1. gas-phase conversion of SiCl(NH2)3 to Si(NH2)4 via protonolysis by NH3 with release of HCl: ωB97M-V//ωB97X-D3(BJ) (remark: this method missed its lab check on activation energies) transition-state enthalpy at 298 K (relative to the separated reactants, singlet path, step 1 of 2) 23.4 kJ/mol
2. gas-phase reaction Ru(C2H5)Cp(CO)2 + Si(NH2)(OSiH3)3 → Ru(NHSi(OSiH3)3)Cp(CO)2 + C2H6, second reactant: a molecular model of an amino group on oxide; surface modeled: silicon oxynitride: PW6B95-D3(BJ)//ωB97X-D3(BJ) (remark: not checked against measurements) transition-state enthalpy at 298 K (relative to the separated reactants, singlet path, step 1 of 3) 196.6 kJ/mol
3. VOCl3 + BCl3 → V(BCl2O)Cl4 (addition, gas phase): r2SCAN-D4//ωB97X-D3(BJ) (remark: not checked against measurements) transition-state enthalpy at 298 K (relative to the separated reactants, singlet path, step 1 of 2) 33.5 kJ/mol
4. the gas-phase ligand exchange TaH3Cp2 + AlCl3 → TaH3CpCl + AlCpCl2: PBE0-D3(BJ)//ωB97X-D3(BJ) (remark: not checked against measurements) transition-state enthalpy at 298 K (relative to the separated reactants, singlet path, step 2 of 2) 65.7 kJ/mol
5. ligand-exchange pathway from SnCl2 + BBr3 to SnBrCl + BBr2Cl in the gas phase: PW6B95-D3(BJ)//ωB97X-D3(BJ) (remark: not checked against measurements) transition-state enthalpy at 298 K (relative to the separated reactants, singlet path, step 1 of 2) -16.8 kJ/mol
6. gas-phase conversion of PtF6 to Pt(CH3CH2O)F5 via protonolysis by CH3CH2OH with release of HF: r2SCAN-D4//ωB97X-D3(BJ) (remark: the same calculation in ωB97M-V missed its lab check on activation energies; strong spin-orbit coupling is left out) transition-state enthalpy at 298 K (relative to the separated reactants, triplet path, step 2 of 2) -5.5 kJ/mol
7. gas-phase silylation Ni(Me-amd)2 + Si2H6 → Ni(Me-amd)(SiH3) + SiH3N(C(CH3)(NCH3))(CH3), Me-amd: N,N'-dimethylacetamidinate: r2SCAN-D4//ωB97X-D3(BJ) (remark: not checked against measurements; spin-contaminated; a far lower saddle may exist) transition-state enthalpy at 298 K (relative to the separated reactants, singlet path, step 2 of 2) -21.2 kJ/mol
8. gas-phase ligand exchange Ta((CH3)3CN)(N(CH3)2)3 + SiH2I2 → Ta((CH3)3CN)(N(CH3)2)2I + SiH2IN(CH3)2: PBE0-D3(BJ)//ωB97X-D3(BJ) (remark: not checked against measurements; a far lower saddle may exist) transition-state enthalpy at 298 K (relative to the separated reactants, singlet path, step 2 of 2) -25.7 kJ/mol
9. gas-phase ligand transfer Ta(N(CH3)2)5 + SiH2Cl2 -> TaH(N(CH3)2)4 + SiHCl2N(CH3)2: r2SCAN-D4//ωB97X-D3(BJ) (remark: not checked against measurements) transition-state enthalpy at 298 K (relative to the separated reactants, singlet path, step 1 of 2) 11.4 kJ/mol
10. gas-phase ligand exchange Cu(hfac)(cod) + AlH3 → CuH(cod) + AlH2(hfac), cod: 1,5-cyclooctadiene, hfac: hexafluoroacetylacetonate: PW6B95-D3(BJ)//ωB97X-D3(BJ) (remark: not checked against measurements) transition-state enthalpy at 298 K (relative to the separated reactants, singlet path, step 2 of 2) -131.3 kJ/mol
11. gas-phase ligand exchange PtH2(CH3)Cp + BH3 → PtH3Cp + BH2CH3: PW6B95-D3(BJ)//ωB97X-D3(BJ) (remark: not checked against measurements; a lower saddle may exist; part of the path wasn't followed, so the barrier may be higher) transition-state enthalpy at 298 K (relative to the separated reactants, singlet path) 56.6 kJ/mol
12. gas-phase reaction Hf(CH3)2Cp2 + Si(CH3)(OSiH3)3 → Hf(CH3)3Cp + Si(OSiH3)3(cyclo[CHCHCHCHCH]), second reactant: a molecular model of a methyl; surface modeled: a low-k organosilicate: r2SCAN-D4//ωB97X-D3(BJ) (remark: not checked against measurements; DFT didn't confirm the whole path; part of the path wasn't followed, so the barrier may be higher) transition-state enthalpy at 298 K (relative to the separated reactants, singlet path) 262.5 kJ/mol
13. gas-phase ligand exchange Ru(EtCp)(dmpd) + AlCl3 → Ru(EtCp)Cl + Al(dmpd)Cl2, dmpd: 2,4-dimethylpentadienyl: ωB97M-V//ωB97X-D3(BJ) (remark: not checked against measurements) transition-state enthalpy at 298 K (relative to the separated reactants, singlet path, step 1 of 2) -36.7 kJ/mol
14. the gas-phase oxygen transfer Cu(hfac) + N2O → CuO(hfac) + N2, hfac: hexafluoroacetylacetonate: ωB97M-V//ωB97X-D3(BJ) (remark: this method missed its lab check on activation energies; DFT didn't confirm the whole path; a far lower saddle may exist) transition-state enthalpy at 298 K (relative to the separated reactants, triplet path, step 2 of 2) 105.5 kJ/mol
15. gas-phase insertion pathway from MoBr4 + SiF2 to Mo(SiBrF2)Br3: ωB97M-V//ωB97X-D3(BJ) (remark: this method missed its lab check on activation energies; a lower saddle may exist) transition-state enthalpy at 298 K (relative to the separated reactants, triplet path, step 2 of 2) -61.4 kJ/mol
16. ligand-exchange pathway from WH3Cl2 + AlH3 to WH4Cl + AlH2Cl in the gas phase: CCSD(T)//ωB97X-D3(BJ) (remark: not checked against measurements; one step's saddle wasn't found in DFT; part of the path wasn't followed, so the barrier may be higher; strong spin-orbit coupling is left out; its basis overbinds saddles with such heavy atoms, so the barrier is probably too low) transition-state enthalpy at 298 K (relative to the separated reactants, doublet path, step 1 of 2) -139.2 kJ/mol